Computed values

| crystal | method | remark | formation energy (against Ti(s), CH4(g), NH3(g), HCl(g) and H2(g)) [eV] |
|---|---|---|---|
| Ti(CH3C(CH2)CH3)(N(CH3)2)2Cl adsorbed on Al-terminated Al3Ti(110) | optB88-vdW//rev-vdW-DF2 | the same calculation in rev-vdW-DF2 missed its lab check | 2.25 |